## Br2 Cl1 Na3 (space group P-3m1, #164)
HSEsol+SOC results
lowest optical phonon at the zone centre (negative if imaginary): 62.66 cm⁻¹

## Ge1 O8 Pb3 (space group P2, #3), (001) in-plane biaxial strain of -3%
r²SCAN results
lattice constant a: 4.714 Å
lattice constant b: 5.672 Å
lattice constant c: 5.465 Å
density: 9.353 g/cm³
mean distance to the nearest neighbour: 1.984 Å
shortest distance from O to its first shell of neighbours: 1.863 Å